Calculations on Cu$_2$O(111), starting from the clean surface, with 0.8 O per nm² each exchanged for 2 Cl (1.24 nm² surface cell) with r2SCAN+rVV10 (remark: a rebuilt layer, which a real surface needn't reach; its electronic state is in doubt) yield a mean net atomic charge (Bader) of added Cl with 2 Cu neighbors of -0.53 e and a ⟨d(Cl–Cu)⟩ for added Cl bonded to 2 Cu of 2.190 Å. With HSE06+D3(BJ)//r2SCAN+rVV10, we obtain for a single Mn adatom on monolayer MoS$_2$ under 3% of biaxial tension (remark: the same calculation in r2SCAN+rVV10 missed its lab check on metal adatoms; the program warned about an electronic state; may depend on the cell and k-mesh; functionals disagree on its spin) an adatom binding energy relative to the free atom (negative = bound) of -1.372 eV. With HSE06, we obtain for O interstitial near the amorphous HfO$_2$/amorphous In$_3$GaZn$_2$O$_8$ interface (0.5 Å into the amorphous In3GaZn2O8 from interface 2, bonded to 1 Hf + 1 O + 2 Zn at charge 0, bonded to 2 Hf + 1 Zn at charge -2, Fermi level at the VBM of amorphous In3GaZn2O8, against O2 molecules) (remark: one site in one model; includes a wider rearrangement of the stack; the defect moves or rebonds away from this site; not checked against measurements) an E^f (q = -1) of 3.10 eV and an E^f (q = -2) of 4.15 eV. With r2SCAN+rVV10 with PBEsol's Born charges and ε∞, we obtain for Pb-doped rutile TiO$_2$ with 1 Pb replacing Ti and 2 interstitial H per 16 formula units (lowest-energy configuration found, relaxed to zero stress, space group P1, ideal rutile axes with a ≤ b, single domain at 0 K and constant strain) (remark: this method missed its lab check; the rutile cell can't hold a distortion that may lower it; undoped rutile TiO2 comes out much too soft) a lowest principal static dielectric constant of 107, a middle principal value of the diagonalised static permittivity tensor of 115 and a highest principal value of the static permittivity tensor of 169. With HSE06, we obtain for the point defect K$_{\mathrm{Al}}$ in ordered Ga$_{0.875}$Al$_{0.125}$As (F$\bar{4}$3m) (chemically ordered alloy) (remark: spin-orbit coupling matters here, and is left out; a charge may not be stable) a (-/2-) level relative to the valence band maximum of 0.82 eV and a (-/2-) level's depth below the conduction band minimum of 0.66 eV. With r2SCAN+rVV10//rev-vdW-DF2, we obtain for the reaction PF3* → PF2* + F* on Mo/Si-terminated tetragonal MoSi2(110) (remark: the same calculation in rev-vdW-DF2 missed its lab check) an activation energy (E$_a$) relative to the adsorbed reactant state of 0.87 eV and a saddle-point energy with respect to the gaseous reactant of -1.13 eV. Calculations on an O atom (bonded to 1 In and 3 Zn; 2.79 Å from the defect) at interstitial H (charge -1; as H on metal; nearest metals Zn at 1.6 Å, Zn at 1.7 Å, In at 3.1 Å, In at 3.4 Å and Zn at 3.4 Å) in amorphous In-Ga-Zn oxide (In:Ga:Zn = 5:1:6) with r²SCAN (remark: such values missed their lab check; a learned potential made the glass; usually not the lowest form at this charge; includes a lasting rearrangement of the glass) yield a ¹⁷O quadrupole coupling constant (C_Q) of 3.96 MHz and an electric-field-gradient (EFG) asymmetry η of 0.59. With rev-vdW-DF2, we obtain for Al(CH3CH(CH2)CH3)3 adsorbed on Al-terminated θ-CuAl2(001) precovered with 1.6 hfac per nm² (1.83 nm² cell, hfac: hexafluoroacetylacetonate) (remark: the surface itself rearranges; it may split as it lands) a total net Bader charge summed over the adsorbate atoms of 0.02 e, a change in work function due to adsorption of -0.26 eV and a highest harmonic vibrational frequency of the adsorbate of 3023 1/cm. With harmonic transition-state theory on rev-vdW-DF2, we obtain for the surface reaction IrH(PF$_3$)$_4$(ads) → IrH(PF$_3$)$_3$(ads) + PF$_3$(ads) on CO-covered Ir(111) (5.6 CO per nm²) (surface cell area 1.61 nm²) (remark: this method missed its lab check on clean surfaces' barriers; no saddle was found on the path) a log10 of the backward rate constant in site⁻¹ s⁻¹ at 300 °C and unit coverages of -17.8 and a log10(s$_r$) at 300 °C, with s$_r$ the reactive sticking coefficient without blocking by the layer of -8.5. Calculations on HfS2 (P-3m1) with V on 4.17% of the Hf sites (6.2×10²⁰ cm⁻³) (bulk layered crystal, periodic array of neutral dopants, at the undoped r2SCAN+rVV10 lattice, site symmetry -3m) with r2SCAN+rVV10 (remark: not checked against measurements) yield an average V nearest-neighbor distance of 2.431 Å, a V offset from the regular lattice position of 0.00 Å, a net magnetisation per impurity atom of 1 Bohr magnetons and an average distance from the original host atom to its nearest neighbors before substitution of 2.539 Å. Calculations on an O atom (bonded to 1 In and 3 Zn; 3.47 Å from the defect) at an O vacancy (charge +2; the missing O was bonded to 1 In and 3 Zn; nearest metals Zn at 1.8 Å, In at 2.5 Å, Zn at 2.5 Å, Zn at 2.6 Å and In at 3.3 Å) in amorphous In-Zn oxide (In:Zn = 1:2) with HSE06 on r2SCAN geometries (remark: such values missed their lab check; a learned potential made the glass; includes a lasting rearrangement of the glass) yield a ¹⁷O quadrupole coupling constant (C_Q) of 1.02 MHz. Calculations on BF$_3$ on α-cristobalite SiO$_2$ (101) with 4.9 F per square nanometre (adsorbed as the whole molecule, 0.61 per square nanometre) with HSE06-D3//r2SCAN+rVV10 (remark: not checked against measurements) yield a binding energy to the surface (negative if bound) of -0.21 eV. Calculations on a CuAlP$_2$Se$_6$ monolayer isostructural with monolayer CuInP$_2$S$_6$ (antipolar, alternating rows of cells oppositely polarized, at the polar structure's cell) with LDA (remark: not checked against measurements) yield a ΔE relative to the polar state of -76.9 meV per 10-atom cell. With HSE06, we obtain for a vacancy of Ca in CaF2 (Fm-3m) (net spin 1 μB at charge +1 and 0 μB at charge 0) a mass-weighted lattice relaxation ΔQ between the +1 and 0 charge states of 4.64 amu^½ Å and a max. atomic displacement, +1/0 of 0.70 Å. With HSE06, we obtain for the Au$_{\mathrm{Si}}$-V$_{\mathrm{Si}}$ associate in elemental silicon-I (lowest formation energy configuration for each q) a formation enthalpy change ΔH$_f$ of the defect (q = -1, E$_F$ = E$_{VBM}$) at -1.5% hydrostatic volumetric strain of -313 meV, a formation enthalpy change ΔH$_f$ of the defect (q = -1, E$_F$ = E$_{VBM}$) at +1.5% hydrostatic volumetric strain of 292 meV, a formation energy relative to the unstrained crystal at -2% biaxial strain in the (001) plane, most stable orientation, defect charge -1, Fermi energy at the valence band edge of -654 meV, a formation energy relative to the unstrained crystal at +2% biaxial strain in the (001) plane, most stable orientation, defect charge -1, Fermi energy at the valence band edge of 288 meV, a change in defect formation energy at -1% strain under uniaxial stress along [110] for charge state -1, most favorable orientation, Fermi level at the VBM of -260 meV and a change in defect formation energy at +1% strain under uniaxial stress along [110] for charge state -1, most favorable orientation, Fermi level at the VBM of 10 meV. With r2SCAN+rVV10//rev-vdW-DF2, we obtain for SiH$_3$Cl* → SiH$_3$* + Cl* on the Si-terminated TaSi$_2$(10$\bar{1}$2) surface with 7.9 CH$_3$O/nm² preadsorbed (surface cell area 1.53 nm²) (remark: the same calculation in rev-vdW-DF2 missed its lab check on clean surfaces' barriers; the layer has a lower arrangement that the search missed; the surface itself rearranges; the search may have missed a lower arrangement of the layer; may include a further rebuilding of the surface; any barrier to entering the layer is left out; no saddle, and the path may rise further) an apparent barrier along the proposed path, referenced to the gas-phase reactant of -0.29 eV.